Simulation summary

PbBrI, freestanding sheet / PBE+D3(BJ) (remark: doubtful) / ionization energy 6.54 eV
Sc2Se2Te, sheet / DFT-HSE06 / ionization energy 5.97 eV
PbO, sheet / DFT-PBEsol / ionization energy 4.70 eV
PbCl2, sheet, +1.5% biaxial strain in its plane / DFT-PBEsol / ionization energy 7.20 eV
GaSbSe2Te, sheet, +3% biaxial strain in its plane / rSCAN (remark: doubtful) / ionization energy 5.81 eV
MnMgSSe, freestanding sheet / DFT-r2SCAN (remark: not the ground state; doubtful) / ionization energy 5.95 eV
ZrTiP₂Cl₂, freestanding sheet / MS2 (remark: doubtful) / ionization energy 6.67 eV
BiSbTe₃, freestanding sheet, +2.4% biaxial strain in its plane / PBE0@PBE (remark: doubtful) / ionization energy 5.76 eV
In2Ga2SeSTe2, sheet / HSE06+D3(BJ) (remark: doubtful) / ionization energy 5.90 eV
Mn₂AsPS₆, freestanding sheet, +3% biaxial strain in its plane / DFT (LDA) / ionization energy 5.52 eV
InGaS₂, freestanding sheet, +1% uniaxial strain along a shortest lattice vector / PBE0@PBE / ionization energy 7.17 eV
InGaSSe, sheet / DFT-HSE06 (remark: doubtful) / ionization energy 6.84 eV
MoSeTe, freestanding sheet, +2.4% biaxial strain in its plane / DFT-PBEsol / ionization energy 5.18 eV
As₄P₃Br₃, freestanding sheet, -2.4% uniaxial strain along a shortest lattice vector / DFT-PBEsol (remark: doubtful) / ionization energy 5.40 eV
As₂Te₃, freestanding sheet, -0.8% biaxial strain in its plane / LDA+SOC / ionization energy 4.82 eV
PbSe, freestanding sheet, -1% uniaxial strain in its plane, at right angles to a shortest lattice vector / DFT (LDA) / ionization energy 4.54 eV